{"compound": "deposition reaction IrH(PF3)4 + AlH(CH3)2 → IrAl + 4 PF3 + 2 CH4 (solid IrAl, all other species gaseous)", "method": "ωB97M-V with measured sublimation enthalpies and rev-vdW-DF2's formation energy of the solid", "remark": "this method missed its lab check", "enthalpy of reaction at 298 K [eV]": -0.98}
{"compound": "Mn substituting for Al at the Σ5 (310)[001] symmetric tilt grain boundary in RhAl with the CsCl structure", "system": "area per solute atom of 0.84 nm²", "method": "RPBE", "remark": "not checked against measurements", "minimum segregation energy over all sites, relative to a substitutional site in bulk RhAl (negative if bound) [eV]": -0.02}
{"compound": "the reaction SiH3OCH(CH3)2* → CH3CH(CH3)O* + SiH3* on Si-terminated C54-TiSi2(111)", "method": "r2SCAN+rVV10//rev-vdW-DF2", "remark": "the same calculation in rev-vdW-DF2 missed its lab check; a lower path, on which other bonds change too, may exist; the barrier may be too low, as DFT didn't follow the whole path; DFT didn't follow the whole path", "forward activation barrier from the adsorbed reactant [eV]": 0.75, "apparent activation energy relative to the gas-phase reactant [eV]": 0.00}
{"compound": "polar orthorhombic HfO2", "space_group": "Pca2_1, No. 29", "system": "C–H complex (C_O–H_i), charge -1, at a 4-fold site of O, C1 symmetry, local vibrational mode: the 3rd highest of 3", "method": "PBEsol at r2SCAN's lattice", "remark": "its lab check passed, but had no case like this; may lie within the host's longitudinal optical band", "mode frequency (harmonic) [cm-1]": 781}